| formula | space group | theory | result |
|---|---|---|---|
| BiO6PZn2 | Pnma, No. 62 | DFT-r2SCAN | me* (DOS) 2.3 m_0; CB effective density of states at 300 K 8.8e+19 per cm³; energy separation between the two lowest conduction bands 0.00 eV; valence-band hole effective mass 1.4 m_0; effective hole mass for density of states calculations 2.1 m_0; effective valence band density of states (300 K) 7.4e+19 per cm³ |
| MgCr2O4 | Cmcm | r²SCAN+U | me* (DOS) 6.8 m_0; CB effective density of states at 300 K 4.5e+20 per cm³; E(next same-spin CB) − E(lowest CB) 0.00 eV; valence-band hole effective mass 5.9 m_0; effective hole mass for density of states calculations 11 m_0; effective valence band density of states (300 K) 8.9e+20 per cm³ |
| FeO6PbTe2 | C2/c, No. 15 | r²SCAN+U+rVV10 | me* (DOS) 0.68 m_0; CB effective density of states at 300 K 1.4e+19 per cm³; E(next same-spin CB) − E(lowest CB) 0.63 eV; opposite-spin CB edge relative to the overall CB minimum 0.05 eV; valence-band hole effective mass 13 m_0; effective hole mass for density of states calculations 10 m_0 |
| BaCaGa4O8 | Imm2, No. 44 | DFT-r2SCAN | me* (DOS) 0.37 m_0; CB effective density of states at 300 K 5.7e+18 per cm³; energy separation between the two lowest conduction bands 3.00 eV; valence-band hole effective mass 3.0 m_0; effective hole mass for density of states calculations 5.2 m_0; effective valence band density of states (300 K) 3e+20 per cm³ |
| H4La2Po | R-3m, No. 166 | DFT-r2SCAN | me* (DOS) 4.4 m_0; CB effective density of states at 300 K 2.3e+20 per cm³; energy separation between the two lowest conduction bands 0.73 eV; valence-band hole effective mass 1.5 m_0; effective hole mass for density of states calculations 3.4 m_0; effective valence band density of states (300 K) 1.6e+20 per cm³ |
| LuRu3O9 | P21/m | DFT-r2SCAN | me* (DOS) 2.7 m_0; CB effective density of states at 300 K 1.1e+20 per cm³; E(next same-spin CB) − E(lowest CB) 0.00 eV; valence-band hole effective mass 5.3 m_0; effective hole mass for density of states calculations 9.3 m_0; effective valence band density of states (300 K) 7.1e+20 per cm³ |
| In2PuO6 | P42/mnm | DFT-r2SCAN | me* (DOS) 3.4 m_0; CB effective density of states at 300 K 1.6e+20 per cm³; E(next same-spin CB) − E(lowest CB) 0.05 eV; opposite-spin CB edge relative to the overall CB minimum 0.76 eV; valence-band hole effective mass 6.5 m_0; effective hole mass for density of states calculations 7.5 m_0 |
| C18H15Cl3N2Zn | P-1, No. 2 | r²SCAN+rVV10 | me* (DOS) 11 m_0; CB effective density of states at 300 K 8.5e+20 per cm³; energy separation between the two lowest conduction bands 0.15 eV; valence-band hole effective mass 3.9 m_0; effective hole mass for density of states calculations 3.3 m_0; effective valence band density of states (300 K) 1.5e+20 per cm³ |
| La3PaRb3S8 | R-3m, No. 166 | r²SCAN+rVV10 | me* (DOS) 0.67 m_0; CB effective density of states at 300 K 1.4e+19 per cm³; E(next same-spin CB) − E(lowest CB) 0.24 eV; opposite-spin CB edge relative to the overall CB minimum 0.08 eV; effective hole mass for density of states calculations 9.0 m_0; effective valence band density of states (300 K) 6.8e+20 per cm³ |
| Bi2ScRhO6 | P21/c | DFT-r2SCAN | me* (DOS) 0.96 m_0; CB effective density of states at 300 K 2.3e+19 per cm³; energy separation between the two lowest conduction bands 0.00 eV; valence-band hole effective mass 1.6 m_0; effective hole mass for density of states calculations 3.2 m_0; effective valence band density of states (300 K) 1.4e+20 per cm³ |
| Li4CrAsO6 | C2 | r²SCAN+U | me* (DOS) 1.2 m_0; CB effective density of states at 300 K 3.3e+19 per cm³; E(next same-spin CB) − E(lowest CB) 0.46 eV; valence-band hole effective mass 7.9 m_0; effective hole mass for density of states calculations 11 m_0; effective valence band density of states (300 K) 8.5e+20 per cm³ |
| AlBr8Nb | Cmcm, No. 63 | r²SCAN+rVV10 | me* (DOS) 6.4 m_0; CB effective density of states at 300 K 4e+20 per cm³; energy separation between the two lowest conduction bands 0.00 eV; valence-band hole effective mass 2.4 m_0; effective hole mass for density of states calculations 2.3 m_0; effective valence band density of states (300 K) 8.8e+19 per cm³ |
| NaCeScCl6 | C2/c | r²SCAN+U | me* (DOS) 11 m_0; CB effective density of states at 300 K 8.9e+20 per cm³; E(next same-spin CB) − E(lowest CB) 0.00 eV; opposite-spin CB edge relative to the overall CB minimum 0.46 eV; valence-band hole effective mass 9.0 m_0; effective hole mass for density of states calculations 5.4 m_0 |
| N2O14S3 | Cc, No. 9 | r²SCAN+rVV10 | me* (DOS) 34 m_0; CB effective density of states at 300 K 5e+21 per cm³; energy separation between the two lowest conduction bands 0.00 eV; valence-band hole effective mass 6.2 m_0; effective hole mass for density of states calculations 10 m_0; effective valence band density of states (300 K) 7.9e+20 per cm³ |
| O13P4Y2 | C2221, No. 20 | DFT-r2SCAN | me* (DOS) 0.56 m_0; CB effective density of states at 300 K 1.1e+19 per cm³; energy separation between the two lowest conduction bands 0.51 eV; valence-band hole effective mass 4.8 m_0; effective hole mass for density of states calculations 6.4 m_0; effective valence band density of states (300 K) 4e+20 per cm³ |
| BrCs6H5 | C2/m, No. 12 | r²SCAN+rVV10 | me* (DOS) 1.6 m_0; CB effective density of states at 300 K 5e+19 per cm³; energy separation between the two lowest conduction bands 0.25 eV; valence-band hole effective mass 1.8 m_0; effective hole mass for density of states calculations 3.0 m_0; effective valence band density of states (300 K) 1.3e+20 per cm³ |